r²SCAN-D4/SMD//B3LYP-D4 gives the aqueous cleavage of the Si-N bond of Si(SiH3)3-NHSiH3 (a cluster model of silicon-rich nitride) by water (+3 explicit H2O, pure H2O, associative) (remark: this method missed its lab check; in ωB97M-V/SMD it lies below a neighboring minimum, so is no barrier from that side) a Gibbs energy change at 25 °C on going from the separated reactants to transition state 1 (Si-O formation accompanied by 2 H transfers) of 87.7 kJ mol⁻¹ and a free-energy change from the separated reactants to the second transition state (Si–N bond scission accompanied by hydrogen transfer) at 25 °C of 83.9 kJ mol⁻¹. rev-vdW-DF2 gives gaseous Ir(C8H13O3)3 (C8H13O3 has SMILES CC([O-])=CC(=O)OC(C)(C)C) (from the crystal with space group P21/c, 4 formula units per primitive cell, hypothetical packing copied from the Fe analogue) a net dipole moment of 3.51 D and an average Ir–O bond length of 2.022 Å. TASK predicts that Si on Ga's site with added H near the interface of Al2O3 on GaN(0001) (0.9 Å into the GaN from interface 1, the Ga face, (0001), of GaN against Al2O3) (remark: one site in one model; a metastable level in HSE06; the passivant doesn't stay bonded at the defect; the same calculation in HSE06 missed its lab check) has a (+1/0) charge transition level above the VBM of GaN of 0.88 eV. r²SCAN+rVV10 gives Pd3 cluster adsorbed on clean TiC(100) (lowest-energy structure found, unreacted with the surface) (remark: this method missed its lab check) a cluster binding energy per atom vs. separated adatoms on the surface (positive = bound) of 0.31 eV, an adatom detachment energy (one atom, final state an isolated adatom) of 0.49 eV and a binding energy per atom relative to free atoms (positive = bound) of 3.83 eV. HSE06 hybrid DFT predicts that a cobalt substitutional on titanium (CoTi) in anatase titanium dioxide (charge -1, spin 2, about Cs symmetry, nucleus: O with 2 Ti at 1.86 to 1.94 Å and 1 Co at 1.99 Å, 1.99 Å from the atom with the most spin, mean of 2 alike) has a ¹⁷O principal hyperfine coupling constant (smallest in magnitude) of -12.9 MHz, an oxygen-17 hyperfine interaction tensor eigenvalue with the middle absolute value of -15.6 MHz, a largest-magnitude principal value of the ¹⁷O hyperfine tensor of -23.0 MHz and a core-polarization contribution to the ¹⁷O isotropic hyperfine coupling constant of 2.73 MHz. rev-vdW-DF2 gives the AlH(CH₃)₂ + RuF₅ → AlH(CH₃)₂F + RuF₄ reaction with all species adsorbed on Al/Ru-terminated RuAl(110) (remark: this method puts whole depositions too far uphill) an energy of reaction with all species adsorbed separately of -1.01 eV. r2SCAN meta-GGA predicts that an H atom (of a hydroxyl; nearest O at 0.971 and 2.17 Å; its O has Zn at 2.05 Å (which has 4 O), Zn at 2.12 Å (4 O), In at 2.25 Å (6 O)) at interstitial H (charge +1; as a hydroxyl; nearest metals Zn at 2.4 Å, Zn at 2.5 Å, In at 2.7 Å, In at 2.7 Å and Zn at 3.0 Å) in a-InZnO (In:Zn = 1:2) (remark: such values missed their lab check, which had only other elements; a learned potential made the glass) has a ²H NMR quadrupolar coupling parameter C_Q of 0.286 MHz and a quadrupolar asymmetry of 0.04. r²SCAN ΔSCF on r²SCAN+rVV10 geometries gives a C atom (bonded to H, 2 C and Ir; C-C 1.45 to 1.53 Å, C-Ir 2.17 Å) of intact adsorbed (1,3-cyclohexadiene)(methylcyclopentadienyl)iridium on Ir(111) with a quarter monolayer of O adsorbed at fcc hollows in a (2×2) pattern (surface coverage 0.98 nm⁻²) (remark: not checked against measurements; partly dissociated, with a bond stretched by over 18%; a bond of the surface opens) a core-level C 1s binding-energy shift (relative to C bonded to H, 2 C and Ir in gaseous Ir(MeCp)(chd), 1.44, 1.44 and 2.18 Å from its heavy neighbours, after adding the adsorbate-free surface's work function) of -0.83 eV, an initial-state part of the C 1s shift (relative to C bonded to H, 2 C and Ir in gaseous Ir(MeCp)(chd), 1.44, 1.44 and 2.18 Å from its heavy neighbours, after adding the adsorbate-free surface's work function) of 1.47 eV and a final-state (screening) part of the C 1s shift (relative to C bonded to H, 2 C and Ir in gaseous Ir(MeCp)(chd), 1.44, 1.44 and 2.18 Å from its heavy neighbours, after adding the adsorbate-free surface's work function) of -2.30 eV. r²SCAN ΔSCF gives the O atom (of those within 4 Å) whose 1s level changes most at an O vacancy holding one H (charge -1; with two electrons trapped on metals) in a-GaZnO (Ga:Zn = 1:2) (remark: not checked against measurements; a learned potential made the glass; without the cell's charged background, about 0.2 eV higher per unit of positive charge; some sites may ionize in a larger cell; some sites include a lasting rearrangement of the glass; most sites are probably less stable than at charge +1) an O 1s XPS binding-energy shift from the element's mean in the defect-free film (23-site average) of -0.34 eV, an O 1s core-level binding energy shift relative to the O average in the defect-free film (minimum over 23 sites) of -0.90 eV, an O 1s binding energy minus its mean over O atoms in the defect-free film, highest of 23 sites of 0.20 eV, an average O 1s BE shift for the 7 sites with 1 Ga and 2 Zn nearest neighbors (vs. the O mean in the defect-free film) of -0.42 eV, an average O 1s BE shift for the 6 sites with 1 Ga and 3 Zn nearest neighbors (vs. the O mean in the defect-free film) of -0.20 eV and an avg. ΔBE(O 1s) (6 sites bonded to 4 Zn, vs. mean O BE of the defect-free film) of -0.38 eV. DD-PBE0 gives H interstitial in an amorphous In-Ti mixed oxide (In:Ti = 5:1 by moles of metal) (remark: a learned potential made the glass; not checked against measurements; in r2SCAN it would probably ionise first at some sites) a standard deviation of the minimum single-jump activation energy across sites (H hopping among metals, charge -1) of 0.32 eV. RPBE on rescaled r²SCAN geometries predicts that a free-standing 5.08 nm thick (110) film of IrAl [Pm-3m] (24 atomic layers, 300 K, current along [001]) (remark: not checked against measurements) has a ballistic conductance per unit width of 25.0 G₀/nm, a Sharvin conductance per unit cross section GSh/A of 0.377 ×10¹⁵ S/m², a (G_bal/A)/(G_bal/A)_bulk of 1.09 and a σ/σ_bulk (same constant τ) of 0.871. rev-vdW-DF2 predicts that Rh(cod)(a) + O(a) → Rh(a) + cyclo[CH(O)CH₂CH₂CHCHCH₂CH₂CH](a) on the Rh(100) facet (cod: 1,5-cyclooctadiene) (remark: this method puts whole depositions too far uphill) has an energy of reaction with all species adsorbed separately of 0.72 eV. DD-PBE0 on HSE06 geometries predicts that a nitrogen substitutional on oxygen next to a lanthanum substitutional on hafnium (NO–LaHf) in baddeleyite-type hafnium oxide (charge -1, spin 1/2, on the O site with 4 Hf at a mean 2.20 Å, about C1 symmetry, nucleus: Hf with 6 O at 2.05 to 2.24 Å and 1 N at 2.24 Å, 2.24 Å from the atom with the most spin) (remark: this charge is never the stable one; the isotropic part lacks core polarization) has a ¹⁷⁷Hf Fermi contact hyperfine interaction of -17.6 MHz and a ¹⁷⁷Hf dipolar HFC A_dip (A∥ = A_iso + 2A_dip) of -0.91 MHz. HSE06 hybrid DFT predicts that a vacant Si site near the boundary between Al₂O₃ and a Si(001) substrate (8.6 Å into the Si from interface 2, the lower (001) face of Si against Al2O3, at a site bonded to 4 Si) (remark: one site in one model; a nearby site is lower; a lower state of another sort isn't counted; a broken-symmetry spin state; this method missed its lab check) has a U_eff (q = +1) of 0.41 eV. ωB97M-V//ωB97X-D3(BJ) predicts that gaseous YCl2(NiPr2) (name: dichloro(diisopropylamido)yttrium) has an energy of the optimised cation relative to the vertically ionised molecule of -0.44 eV. DFT (PBEsol) predicts that rutile TiO2 with 4 Mg for Ti and 8 Sb for Ti in 12 formula units (lowest arrangement found, stress-free, space group P42/mnm, the ideal rutile cell's axes a ≤ b, single domain at 0 K and fixed strain) (remark: the same calculation in r2SCAN+rVV10 missed its lab check; undoped rutile TiO2 comes out much too soft) has a mean static dielectric constant ε0 of 11.1, a static κ along the a axis of 11.9, an εb(0) of 11.9 and a zero-frequency relative permittivity for E ∥ c of 9.50.